With BLYP+D3, we obtain for ordered Na0.5Li0.5N3 (P2/m, no. 10) (remark: doubtful: it includes the strain energy of another functional's geometry) an energy of mixing from LiN3 and NaN3 in the C2/m structure of 11.35 meV/atom.